Simulation summary

When an adsorbed N atom on the Si-terminated tetragonal MoSi2(112) surface precovered with 16.9 Si atoms/nm² (1.24 nm² cell) is calculated with RPBE//rev-vdW-DF2 (remark: the same calculation in rev-vdW-DF2 missed its lab check on clean surfaces; the surface itself rearranges; the layer rearranges into a lower form than its reference; the layer has a lower arrangement that the search missed), the ΔEf [NH3(g)/H2(g) reference] is 0.48 eV and the change in adsorption energy relative to the clean surface (positive = weaker binding) is 0.19 eV.